DFT results

LDA gives the rhombohedral Zr2AlC(11-20) surface (R-3m) (6.6 Å film) (remark: doubtful: it includes the strain energy of another functional's geometry) a γ_surf of 2.4 J/m^2.

r2SCAN+D3(BJ) gives the delafossite ScAgO2(11-20) surface (R-3m) (4.8 Å film) a γ_surf of 1.5 J/m^2.

HISS predicts that the rhombohedral CoNiCu2(11-20) surface (R3m) (7.4 Å film) (remark: doubtful: it includes the strain energy of another functional's geometry) has a γ_surf of 1.5 J/m^2.

PET-OMat-S (machine-learned potential) predicts that the (110) surface of Ti2NbCN2 (I4mm) (6.4 Å film) has a γ_surf of 1.1 J/m^2.

HISS+SOC gives the orthorhombic KSrBr3(1 1 0) surface (Cmcm) (12.6 Å film) (remark: doubtful: it includes the strain energy of another functional's geometry) a γ_surf of 0.3 J/m^2.

WC predicts that the trigonal GeSi5C2(11-20) surface (P3m1) (8.4 Å film) (remark: doubtful: it includes the strain energy of another functional's geometry) has a γ_surf of 0.7 J/m^2.

r2SCAN predicts that the monoclinic Ba3Ag4Sn2(0 0 1) surface (C2/m) (9.3 Å film) has a γ_surf of 0.5 J/m^2.

PET-MAD-S 1.6 (machine-learned potential) predicts that the rhombohedral NbMo3(0001) surface (R-3m) (4.6 Å film) has a γ_surf of 3.1 J/m^2.

PBEsol gives the monoclinic Mn2Ag2AlS6(0 1 0) surface (C2/m) (10.1 Å film) a γ_surf of 0.6 J/m^2.

HSE06 gives the (110) surface of Ca5Au4In (P4/mmm) (10.1 Å film) (remark: doubtful: it includes the strain energy of another functional's geometry) a γ_surf of 0.6 J/m^2.

SevenNet-0 (machine-learned potential) gives the (110) surface of Y3Cu2Al (P4/mmm) (7.3 Å film) a γ_surf of 0.9 J/m^2.

MACE-MPA-0 (machine-learned potential) predicts that the monoclinic MgPb4S4Se(1 1 0) surface (C2/m) (11.6 Å film) has a γ_surf of 0.3 J/m^2.

MS-PBEl gives the (010) surface of MgCdHgS3 (Imm2) (4.1 Å film) (remark: doubtful: it includes the strain energy of another functional's geometry) a γ_surf of 0.3 J/m^2.

rSCAN gives the trigonal Pb6Se5Te(10-10) surface (P-3m1) (7.5 Å film) (remark: doubtful: it includes the strain energy of another functional's geometry) a γ_surf of 0.4 J/m^2.

r2SCAN+SOC gives the (10-10) surface of Zr3C2N (P-3m1) (11.4 Å film) a γ_surf of 3.8 J/m^2.

HSE06 gives the rhombohedral TiNbMo4Ru2(11-20) surface (R-3m) (6.6 Å film) (remark: doubtful: it includes the strain energy of another functional's geometry) a γ_surf of 2.7 J/m^2.

r2SCAN predicts that the monoclinic Sr2Ag2Ga(1 0 0) surface (C2/c) (20.0 Å film) has a γ_surf of 0.6 J/m^2.

MACE-MPA-0 (machine-learned potential) gives the orthorhombic AgInSe2(0 1 0) surface (4.3 Å film) a γ_surf of 0.3 J/m^2.

PBEsol predicts that the (010) surface of Pb4S3Se (Pmmn) (9.0 Å film) has a γ_surf of 0.3 J/m^2.

WC gives the (11-20) surface of MgYCuP2 (P3m1) (8.0 Å film) (remark: doubtful: it includes the strain energy of another functional's geometry) a γ_surf of 1.2 J/m^2.

PBEsol predicts that the (10-10) surface of Zn6S5Se (P31m) (17.2 Å film) has a γ_surf of 0.5 J/m^2.

N12 gives the (110) surface of TaB2 (I41/amd) (11.2 Å film) (remark: doubtful: it includes the strain energy of another functional's geometry) a γ_surf of 2.3 J/m^2.

HSE06 predicts that the (110) surface of MoPt5Cu4 (P4/mmm) (7.8 Å film) (remark: doubtful: it includes the strain energy of another functional's geometry) has a γ_surf of 2.0 J/m^2.

HSE06 predicts that the (11-20) surface of Fe2Co2Ni (R3m) (6.2 Å film) (remark: doubtful: it includes the strain energy of another functional's geometry) has a γ_surf of 1.8 J/m^2.